Calculated properties

SiH$_{3}$ adlayer on the Si-terminated C49-TiSi$_{2}$(021) surface (a < c < b), surface cell area 1.36 nm² by RPBE//rev-vdW-DF2 (remark: not checked against measurements; the surface itself rearranges; at best metastable in rev-vdW-DF2) → mean energy of formation per adsorbate from SiH$_{4}$(g) and H$_{2}$(g) at 11.1 per nm² 0.91 eV
adlayer of IrCp on Ir(111), surface cell area 1.03 nm² by optB88-vdW//rev-vdW-DF2 (remark: not checked against measurements; a forced packing, past saturation) → integral formation energy per adsorbate at 4.8 nm⁻², Ir(s)/CH$_{4}$(g)/H$_{2}$(g) references 5.81 eV
layer of adsorbed N(CH$_{3}$)$_{2}$ on β-Mo$_{2}$N(001) with mixed Mo/N termination, surface cell area 1.08 nm² by optB88-vdW//rev-vdW-DF2 (remark: not checked against measurements) → average formation energy per adsorbate at a coverage of 0.9 nm⁻², relative to gas-phase CH$_{4}$, NH$_{3}$ and H$_{2}$ 0.71 eV, average formation energy per adsorbate at a coverage of 1.9 nm⁻², relative to gas-phase CH$_{4}$, NH$_{3}$ and H$_{2}$ 0.72 eV, average formation energy per adsorbate at a coverage of 2.8 nm⁻², relative to gas-phase CH$_{4}$, NH$_{3}$ and H$_{2}$ 0.73 eV, average formation energy per adsorbate at a coverage of 3.7 nm⁻², relative to gas-phase CH$_{4}$, NH$_{3}$ and H$_{2}$ 0.72 eV, average formation energy per adsorbate at a coverage of 4.6 nm⁻², relative to gas-phase CH$_{4}$, NH$_{3}$ and H$_{2}$ 0.82 eV, average formation energy per adsorbate at a coverage of 5.6 nm⁻², relative to gas-phase CH$_{4}$, NH$_{3}$ and H$_{2}$ 1.00 eV
OH-covered Ni/Si-terminated NiSi(111), surface cell area 1.16 nm² by r2SCAN+rVV10//rev-vdW-DF2 (remark: not checked against measurements; the surface itself rearranges) → mean energy of formation per adsorbate from H$_{2}$O(g) and H$_{2}$(g) at 12.1 per nm² -1.11 eV
SiF* on Mo(110), surface cell area 1.12 nm² by rev-vdW-DF2 → average formation energy per adsorbate at a coverage of 0.9 nm⁻², relative to gas-phase HF, SiH$_{4}$ and H$_{2}$ -2.66 eV, average formation energy per adsorbate at a coverage of 3.6 nm⁻², relative to gas-phase HF, SiH$_{4}$ and H$_{2}$ -2.73 eV, average formation energy per adsorbate at a coverage of 7.1 nm⁻², relative to gas-phase HF, SiH$_{4}$ and H$_{2}$ -2.70 eV, average formation energy per adsorbate at a coverage of 8.9 nm⁻², relative to gas-phase HF, SiH$_{4}$ and H$_{2}$ -2.57 eV, average formation energy per adsorbate at a coverage of 10.7 nm⁻², relative to gas-phase HF, SiH$_{4}$ and H$_{2}$ -2.45 eV, average formation energy per adsorbate at a coverage of 12.5 nm⁻², relative to gas-phase HF, SiH$_{4}$ and H$_{2}$ -2.22 eV
CN adsorbed on Si-terminated tetragonal WSi$_{2}$(112), surface cell area 1.24 nm² by optB88-vdW//rev-vdW-DF2 (remark: not checked against measurements; the surface itself rearranges; may be far too high, as forms that rebuild the surface were set aside) → average formation energy per adsorbate at a coverage of 11.3 nm⁻², relative to gas-phase CH$_{4}$, NH$_{3}$ and H$_{2}$ 2.56 eV, average formation energy per adsorbate at a coverage of 12.9 nm⁻², relative to gas-phase CH$_{4}$, NH$_{3}$ and H$_{2}$ 2.58 eV
adlayer of acac on Sc/Si-terminated ScSi(010) (axes c < a < b), 1.16 nm² cell, acac: acetylacetonate by RPBE//rev-vdW-DF2 (remark: not checked against measurements; lies above a mixture of thinner and denser layers in rev-vdW-DF2) → average formation energy per adsorbate at a coverage of 1.7 nm⁻², relative to gas-phase CH$_{4}$, H$_{2}$O and H$_{2}$ 3.91 eV
Al/Ru(0001) adlayer system with atomic Al, surface cell area 1.02 nm² by rev-vdW-DF2 (remark: not checked against measurements) → adsorbate formation energy averaged over the layer, 1.0 nm⁻², taking Al(s) as the zero of energy for Al -0.83 eV, adsorbate formation energy averaged over the layer, 9.8 nm⁻², taking Al(s) as the zero of energy for Al -1.15 eV, adsorbate formation energy averaged over the layer, 11.8 nm⁻², taking Al(s) as the zero of energy for Al -1.15 eV, adsorbate formation energy averaged over the layer, 13.8 nm⁻², taking Al(s) as the zero of energy for Al -1.09 eV, adsorbate formation energy averaged over the layer, 15.7 nm⁻², taking Al(s) as the zero of energy for Al -0.99 eV
Al/Pt(111) adlayer system with atomic Al, surface cell area 1.29 nm² by rev-vdW-DF2 (remark: not checked against measurements) → adsorbate formation energy averaged over the layer, 14.8 nm⁻², taking Al(s) as the zero of energy for Al -1.07 eV, adsorbate formation energy averaged over the layer, 15.5 nm⁻², taking Al(s) as the zero of energy for Al -0.94 eV
θ-CuAl$_{2}$(001) slab with Al termination and a CHC adsorbate layer, surface cell area 1.46 nm² by optB88-vdW//rev-vdW-DF2 (remark: not checked against measurements; the surface itself rearranges) → mean energy of formation per adsorbate from CH$_{4}$(g) and H$_{2}$(g) at 2.7 per nm² 3.21 eV, mean energy of formation per adsorbate from CH$_{4}$(g) and H$_{2}$(g) at 6.2 per nm² 3.22 eV, mean energy of formation per adsorbate from CH$_{4}$(g) and H$_{2}$(g) at 10.9 per nm² 3.55 eV
SiH-covered Co/Si-terminated CoSi(100), surface cell area 1.17 nm² by rev-vdW-DF2 (remark: not checked against measurements; the surface itself rearranges) → mean energy of formation per adsorbate from SiH$_{4}$(g) and H$_{2}$(g) at 13.7 per nm² -0.45 eV, mean energy of formation per adsorbate from SiH$_{4}$(g) and H$_{2}$(g) at 14.5 per nm² -0.38 eV
an adlayer of Me-amd on Al/Ni-terminated NiAl(110), 0.94 nm² cell, Me-amd: N,N'-dimethylacetamidinate by optB88-vdW//rev-vdW-DF2 (remark: not checked against measurements; the surface itself rearranges; a forced packing, past saturation) → average formation energy per adsorbate at a coverage of 5.3 nm⁻², relative to gas-phase CH$_{4}$, NH$_{3}$ and H$_{2}$ 4.79 eV
an adlayer of CH3O on Cu(111), 0.9 nm² cell by optB88-vdW//rev-vdW-DF2 (remark: the surface itself rearranges; at best metastable in rev-vdW-DF2; a forced packing, past saturation) → average formation energy per adsorbate at a coverage of 11.1 nm⁻², relative to gas-phase CH$_{4}$, H$_{2}$O and H$_{2}$ 1.48 eV
Me-amd-covered Al/Co-terminated CoAl(110), 1.6 nm² cell, Me-amd: N,N'-dimethylacetamidinate by rev-vdW-DF2 (remark: not checked against measurements; the program warned about an electronic state) → average formation energy per adsorbate at a coverage of 1.3 nm⁻², relative to gas-phase CH$_{4}$, NH$_{3}$ and H$_{2}$ 2.81 eV
layer of H adatoms on the Si-terminated (10$\bar{1}$1) surface of hexagonal MoSi$_{2}$, surface cell area 1.07 nm² by RPBE//rev-vdW-DF2 (remark: not checked against measurements; the surface itself rearranges) → E$_{f}$ per adsorbate at 23.4 nm⁻² (average, referenced to H$_{2}$(g)) 0.07 eV
bromine adatom layer on the silicon-terminated TaSi$_{2}$(10$\bar{1}$2) surface, surface cell area 1.53 nm² by rev-vdW-DF2 (remark: not checked against measurements; the surface itself rearranges; at best metastable in rev-vdW-DF2; may be far too high, as forms that rebuild the surface were set aside) → E$_{f}$ per adsorbate at 11.8 nm⁻² (average, referenced to Br$_{2}$(g)) -1.06 eV
CN adlayer on Si-terminated Mo$_{3}$Si(110), surface cell area 1.35 nm² by optB88-vdW//rev-vdW-DF2 (remark: not checked against measurements) → average formation energy per adsorbate at a coverage of 0.7 nm⁻², relative to gas-phase CH$_{4}$, NH$_{3}$ and H$_{2}$ 2.47 eV, average formation energy per adsorbate at a coverage of 5.9 nm⁻², relative to gas-phase CH$_{4}$, NH$_{3}$ and H$_{2}$ 2.29 eV
I adlayer on the mixed Si/Ti-terminated Ti$_{5}$Si$_{3}$(0001) surface, surface cell area 1.44 nm² by r2SCAN+rVV10//rev-vdW-DF2 (remark: not checked against measurements; run without spin, with rev-vdW-DF2's change with spin added) → E$_{f}$ per adsorbate at 2.1 nm⁻² (average, referenced to I2(g)) -3.16 eV, E$_{f}$ per adsorbate at 4.2 nm⁻² (average, referenced to I2(g)) -2.23 eV, E$_{f}$ per adsorbate at 6.3 nm⁻² (average, referenced to I2(g)) -1.85 eV, E$_{f}$ per adsorbate at 7.6 nm⁻² (average, referenced to I2(g)) -1.58 eV, E$_{f}$ per adsorbate at 9.0 nm⁻² (average, referenced to I2(g)) -1.27 eV
an adlayer of (CH3)3CN on Si-terminated Mo5Si3(110), 1.01 nm² cell by rev-vdW-DF2 (remark: not checked against measurements; the surface itself rearranges; a forced packing, past saturation) → average formation energy per adsorbate at a coverage of 5.0 nm⁻², relative to gas-phase CH$_{4}$, NH$_{3}$ and H$_{2}$ 3.07 eV
an adlayer of dmap on Ni(111), 1.32 nm² cell, dmap: 1-dimethylamino-2-propoxide by RPBE//rev-vdW-DF2 (remark: not checked against measurements; a forced packing, past saturation) → adlayer energy of formation normalised per adsorbate, 4.5 adsorbates per nm², reference gases CH$_{4}$, H$_{2}$O, NH$_{3}$ and H$_{2}$ 7.39 eV
CN adlayer on Si-terminated NbSi$_{2}$(10$\bar{1}$2), surface cell area 1.53 nm² by rev-vdW-DF2 (remark: not checked against measurements; lies above a mixture of thinner and denser layers in rev-vdW-DF2) → average formation energy per adsorbate at a coverage of 7.8 nm⁻², relative to gas-phase CH$_{4}$, NH$_{3}$ and H$_{2}$ 2.36 eV
an adlayer of CH3O on Si-terminated PtSi(011) (axes b < a < c), 1.58 nm² cell by rev-vdW-DF2 (remark: not checked against measurements; the surface itself rearranges; at best metastable in rev-vdW-DF2; may be far too high, as forms that rebuild the surface were set aside) → average formation energy per adsorbate at a coverage of 8.9 nm⁻², relative to gas-phase CH$_{4}$, H$_{2}$O and H$_{2}$ 0.18 eV
fluorine adatom layer on the aluminum-terminated Al$_{3}$Ta(110) surface, surface cell area 1.4 nm² by optB88-vdW//rev-vdW-DF2 (remark: not checked against measurements) → E$_{f}$ per adsorbate at 0.7 nm⁻² (average, referenced to F$_{2}$(g)) -4.47 eV, E$_{f}$ per adsorbate at 4.3 nm⁻² (average, referenced to F$_{2}$(g)) -4.50 eV, E$_{f}$ per adsorbate at 6.5 nm⁻² (average, referenced to F$_{2}$(g)) -4.48 eV, E$_{f}$ per adsorbate at 8.6 nm⁻² (average, referenced to F$_{2}$(g)) -4.47 eV
CHC* on Ru/Si-terminated RuSi(110) (CsCl-type), surface cell area 0.97 nm² by rev-vdW-DF2 (remark: not checked against measurements) → mean energy of formation per adsorbate from CH$_{4}$(g) and H$_{2}$(g) at 1.0 per nm² 3.24 eV, mean energy of formation per adsorbate from CH$_{4}$(g) and H$_{2}$(g) at 2.1 per nm² 3.18 eV, mean energy of formation per adsorbate from CH$_{4}$(g) and H$_{2}$(g) at 4.1 per nm² 3.17 eV, mean energy of formation per adsorbate from CH$_{4}$(g) and H$_{2}$(g) at 5.1 per nm² 3.33 eV, mean energy of formation per adsorbate from CH$_{4}$(g) and H$_{2}$(g) at 6.2 per nm² 3.52 eV, mean energy of formation per adsorbate from CH$_{4}$(g) and H$_{2}$(g) at 7.2 per nm² 3.65 eV
B/Co(0001) adlayer system with atomic B, surface cell area 0.85 nm² by r2SCAN+rVV10//rev-vdW-DF2 (remark: not checked against measurements) → mean energy of formation per adsorbate from BH$_{3}$(g) and H$_{2}$(g) at 1.2 per nm² -0.05 eV
layer of atomic oxygen adsorbed on silicon-terminated TiSi(210) (cell axes ordered b < c < a), surface cell area 0.97 nm² by RPBE//rev-vdW-DF2 (remark: not checked against measurements; the surface itself rearranges; at best metastable in rev-vdW-DF2; may be far too high, as forms that rebuild the surface were set aside) → E$_{f}$ per adsorbate at 19.5 nm⁻² (average, referenced to O$_{2}$(g)) -3.16 eV
CH$_{3}$O-covered N/Ti-terminated TiN(100), surface cell area 1.07 nm² by r2SCAN+rVV10//rev-vdW-DF2 (remark: not checked against measurements) → average formation energy per adsorbate at a coverage of 9.3 nm⁻², relative to gas-phase CH$_{4}$, H$_{2}$O and H$_{2}$ -0.05 eV, average formation energy per adsorbate at a coverage of 10.2 nm⁻², relative to gas-phase CH$_{4}$, H$_{2}$O and H$_{2}$ 0.09 eV, average formation energy per adsorbate at a coverage of 11.2 nm⁻², relative to gas-phase CH$_{4}$, H$_{2}$O and H$_{2}$ 0.20 eV
adsorbed NH$_{2}$ on Si-terminated IrSi(011), with lattice axes ordered b < a < c, surface cell area 1.57 nm² by optB88-vdW//rev-vdW-DF2 (remark: not checked against measurements) → mean energy of formation per adsorbate from NH$_{3}$(g) and H$_{2}$(g) at 0.6 per nm² -0.95 eV, mean energy of formation per adsorbate from NH$_{3}$(g) and H$_{2}$(g) at 2.5 per nm² -0.88 eV, mean energy of formation per adsorbate from NH$_{3}$(g) and H$_{2}$(g) at 5.1 per nm² -0.89 eV
adlayer of acac on Si-terminated CoSi2(111), 1.49 nm² cell, acac: acetylacetonate by r2SCAN+rVV10//rev-vdW-DF2 (remark: not checked against measurements; the surface itself rearranges; a forced packing, past saturation) → average formation energy per adsorbate at a coverage of 6.1 nm⁻², relative to gas-phase CH$_{4}$, H$_{2}$O and H$_{2}$ 6.44 eV
an adlayer of atomic H on Al-terminated RuAl(100), 1.07 nm² cell by rev-vdW-DF2 (remark: not checked against measurements) → E$_{f}$ per adsorbate at 0.9 nm⁻² (average, referenced to H$_{2}$(g)) -0.19 eV, E$_{f}$ per adsorbate at 13.0 nm⁻² (average, referenced to H$_{2}$(g)) -0.22 eV, E$_{f}$ per adsorbate at 16.7 nm⁻² (average, referenced to H$_{2}$(g)) -0.22 eV, E$_{f}$ per adsorbate at 20.5 nm⁻² (average, referenced to H$_{2}$(g)) -0.22 eV, E$_{f}$ per adsorbate at 22.3 nm⁻² (average, referenced to H$_{2}$(g)) -0.21 eV, E$_{f}$ per adsorbate at 23.3 nm⁻² (average, referenced to H$_{2}$(g)) -0.19 eV
atomic P adsorbed on Ni-terminated δ-Ni$_{2}$Si(100) (axes b < a < c), surface cell area 1.05 nm² by rev-vdW-DF2 (remark: not checked against measurements) → mean energy of formation per adsorbate from PH$_{3}$(g) and H$_{2}$(g) at 1.0 per nm² -1.37 eV, mean energy of formation per adsorbate from PH$_{3}$(g) and H$_{2}$(g) at 3.8 per nm² -1.15 eV, mean energy of formation per adsorbate from PH$_{3}$(g) and H$_{2}$(g) at 5.7 per nm² -1.08 eV, mean energy of formation per adsorbate from PH$_{3}$(g) and H$_{2}$(g) at 7.6 per nm² -0.97 eV, mean energy of formation per adsorbate from PH$_{3}$(g) and H$_{2}$(g) at 9.6 per nm² -0.90 eV, mean energy of formation per adsorbate from PH$_{3}$(g) and H$_{2}$(g) at 13.4 per nm² -0.68 eV
an adlayer of atomic F on Al-terminated Al3Ti(110), 1.4 nm² cell by rev-vdW-DF2 (remark: not checked against measurements; lies above a mixture of thinner and denser layers in rev-vdW-DF2) → E$_{f}$ per adsorbate at 2.1 nm⁻² (average, referenced to F$_{2}$(g)) -4.28 eV, E$_{f}$ per adsorbate at 4.3 nm⁻² (average, referenced to F$_{2}$(g)) -4.29 eV